DFT results

At the PBE level, the (11-20) surface of MnTiAsSb (P3m1) (5.6 Å slab) shows a magnetic moment of 0.8 μB/atom. At the r²SCAN+D3(BJ)-ATM level, the (110) surface of ScAlN2 (P4/mmm) (19.3 Å slab) shows an ionization potential of 3.7 eV. According to GFN1-xTB (tight binding), v_{C}[0] (site 1 of 2) in 4H-silicon carbide (32-atom host supercell) has a calculated widest gap near the Fermi level of 0.835 eV and a calculated gap between filled and empty levels of 0.000 eV. As measured, undoped SiC (4H, P63mc) has a band gap of 3.26 eV (300 K). At the r²SCAN+D4 level, MgZnF4 (I41md) shows a highest zone-centre vibration of the computed cell of 530.2 cm⁻¹ and an energy of mixing from MgF2 and ZnF2 in the P42/mnm structure of 1.682 meV/atom.